Simulation summary

When neutral antisite lanthanum on the silver sublattice (LaAg) in La₂AgSi [P2₁/m, #11] (32-atom host supercell) is calculated with DFT (LDA), the density of states N(E) averaged over approximately E_F ± 0.4 eV is 0.968 states/eV per atom.
When neutral antisite gallium on the phosphorus sublattice (GaP) (site 2 of 5) in Ga₅AlP₅Sb [Pmm2, #25] (24-atom host supercell) is calculated with DFT-r2SCAN (remark: doubtful), the net spin magnetization integrated over the cell is 0.403 μB and the largest atomic spin magnetic moment is 0.079 μB.
We ran DFT-r2SCAN on a neutral In vacancy (site 1 of 2) in In2GaAl3N6 [R3] (48-atom cell) and found that its net spin magnetization integrated over the cell is 3 μB and its largest atomic spin magnetic moment is 0.556 μB.
We ran MGGAC on a MgLaRu(101̄0) slab [P6̄2m, #189] (18.8 Å thick) and found that its WF is 2.72 eV.
When a NiV₂Se₄(010) slab [C2/m, #12] (8.3 Å thick) is calculated with DFT-PBEsol, the WF is 4.92 eV.
When a neutral Cd vacancy in CdHgSe2 [I-42d] (32-atom cell, from the pure elements) is calculated with SevenNet-0+D3(BJ) (machine-learned potential), the ΔE_f is 1.88 eV.
We ran DFT-HSE06 on a Hf₂PtNiSi₂(112̄0) slab [R3m, #160] (10.4 Å thick) (remark: doubtful: it includes the strain energy of another functional's geometry) and found that its E_surf is 2.35 J/m^2.
When Zn substituting for Mg in MgMnAu2 [P4/mmm] (1 in 8) is calculated with DFT-PBEsol, the lattice constant a is 3.194 angstrom, the lattice parameter c is 6.412 angstrom, the mean distance between the dopant and its 8 nearest neighbours is 2.781 angstrom and the ΔV_atom/V_atom is -0.858 %.
When Ag₂Al [C2/m, #12] is calculated with r2SCAN+rVV10, the density of states N(E) averaged over approximately E_F ± 0.2 eV is 0.265 states/eV per atom.
We ran DFT-PBEsol on Mn₃Pt₂Ni₅ [Pmmm, #47] and found that its formation enthalpy is -0.02 eV/atom.
We ran DFT (LDA) on RbK₂H₂F [I4/mmm, #139] and found that its calculated width of the largest electronic gap close to E_F is 3.409 eV and its calculated E_LUMO − E_HOMO is 3.409 eV.
When platinum replacing copper (PtCu) in CsCu₃O₂ [P3̄m1, #164] (5.56% Pt-doped) is calculated with DFT-r2SCAN, the lattice constant a is 5.109 angstrom, the lattice parameter c is 5.611 angstrom, the mean distance between the dopant and its 2 nearest neighbours is 2.030 angstrom and the ΔV_atom/V_atom is 0.464 %.
When an atomically thin sheet of YBr₃ is calculated with DFT-r2SCAN, the conduction band minimum below the vacuum level is 3.26 eV.
We ran DFT-PBEsol on phosphorus replacing sulfur (P_S) (3-fold site) in a sheet of Pd₃V₂S₈ (12.5% P-doped) and found that its lattice constant a is 7.109 angstrom, its thickness between the outermost atoms is 7.777 angstrom and its relative change in area per atom is -0.679 %.
We ran optB88-vdW on a ZrTa₂WC₄(112̄0) slab [R3m, #160] (7.9 Å thick) and found that its calculated energy gap is 0.00 eV.
When Cl substituting for O (5-fold site) in orthorhombic CaVO3 [Pnma] (8.33% Cl) is calculated with DFT-HSE06, the net spin magnetization integrated over the cell is 5 μB and the largest atomic spin magnetic moment is 1.413 μB.
We ran DFT-HSE06 on selenium replacing phosphorus (SeP) in Ti₄P₃ [I4̄3d, #220] (1 of 12 replaced) and found that its substitutional energy is 0.88 eV.
We ran DFT-r2SCAN on Hf₃C₂Sn MAX phase and found that its density of states N(E) averaged over approximately E_F ± 0.4 eV is 0.237 states/eV per atom.
We ran DFT-HSE06 on a Hf₂Au₈Zn(001) slab [Immm, #71] (6.3 Å thick) (remark: doubtful: it includes the strain energy of another functional's geometry) and found that its E_surf is 1.39 J/m^2.
When the (110) surface of Ni3Cu [P4/mmm] (8.7 Å film) is calculated with DFT-HSE06, the calculated energy gap is 0.00 eV.
When a TaNb₈(100) slab [I4/mmm, #139] (4.9 Å thick) is calculated with DFT (LDA), the WF is 3.42 eV.
When NaPdO₆I [P312, #149] is calculated with DFT-HSE06, the lattice constant a is 5.098 angstrom and the lattice parameter c is 5.217 angstrom.
We ran TM on B substituting for P (site 2 of 2) in CdP2 [Pna21] (1 in 16) (remark: doubtful: it includes the strain energy of another functional's geometry) and found that its substitutional energy is 1.78 eV.
When Si substituting for C in BaNCOI [Pnma] (1 in 8) is calculated with DFT-HSE06, the substitutional energy is 0.87 eV.
We ran DFT-HSE06 on a ZrNiSi₂(001) slab [Cmcm, #63] (7.6 Å thick) and found that its calculated energy gap is 0.00 eV.
When an arsenopyrite-type FeAsTe(010) slab (9.1 Å thick) is calculated with DFT-HSE06, the calculated energy gap is 0.75 eV.
We ran DFT-r2SCAN on Y₃AgPd₈Bi₄ [I4/mmm, #139] and found that its density of states N(E) averaged over approximately E_F ± 0.4 eV is 0.442 states/eV per atom and its mixing energy relative to YPd₂Bi and AgPd₂Bi in the P4/mmm structure is 12.00 meV per atom.
We ran DFT-HSE06 on hcp Al [P63/mmc] and found that its density of states N(E) averaged over approximately E_F ± 0.4 eV is 0.355 states/eV per atom.
When a Zr₃Ag₅(110) slab [P4/mmm, #123] (4.7 Å thick) is calculated with HISS, the density of states N(E) averaged over approximately E_F ± 0.2 eV is 0.578 states/eV per atom.
We ran DFT-r2SCAN on In₆P₄SbAs [Pm, #6] and found that its volume is 27.6 Å^3/atom.
When the (010) face of scrutinyite (PbO₂) (5.9 Å thick) is calculated with DFT (LDA), the conduction band minimum below the vacuum level is 6.97 eV.
We ran TASK on the (100) surface of YAgS2 [C2] (13.3 Å film) and found that its VBM depth below vacuum is 6.22 eV.